Crystal; Symmetry; Case; Functional; Remark; Energy of formation [eV]
Sc6Ir5Pt; Cmmm; neutral Ir vacancy (site 2 of 3), 36-atom cell, from the pure elements; r2SCAN+SOC; doubtful: it includes the strain energy of another functional's geometry; 1.96
Zr₂InS₄; P2/m, No. 10; neutral interstitial In, 28-atom supercell, referenced to the pure elements; vdW-DF-cx; doubtful: it includes the strain energy of another functional's geometry; -0.24
Cs3KAg2Sb2; Pm; neutral K-on-Cs antisite (site 3 of 3), 32-atom cell, from the pure elements; r²SCAN; -; 0.17
Ge4SeTe3; Pm; neutral Te vacancy (site 2 of 2), 32-atom cell, from the pure elements; PET-OMat-S (machine-learned potential); -; 1.98